With HSE06, we obtain for Na3Ca(SO4)2F in Fmm2 an enthalpy of formation of -2.14 eV/atom.
Calculations on Pb3ZrF10 in Pnma with PBE0 yield a net magnetic moment μ of 0.00 μ_B/atom.